Simulation summary

Compound, Space group, Case, Theory, Surface energy per unit area [J m-2]
InAlGa2P4, Cm, "(010) surface, 5.9 Å film", PBE, 0.67
cubic BAs, -, "(110) surface plane, film thickness 8.5 Å", r²SCAN, 1.60
Ti₂ZrCN₂, I4mm, "(110) surface plane, film thickness 4.4 Å", r²SCAN, 1.64
ScAlO₃, R3c, "(112̄0) surface plane, film thickness 5.1 Å", r²SCAN, 1.61